Calculated properties

Al2PSb [P3m1] (-3% uniaxial strain along [11-20]) was studied in CHGNet 0.3.0 (machine-learned potential), where its lowest optical phonon at the zone centre (negative if imaginary) equals 47.59 cm⁻¹.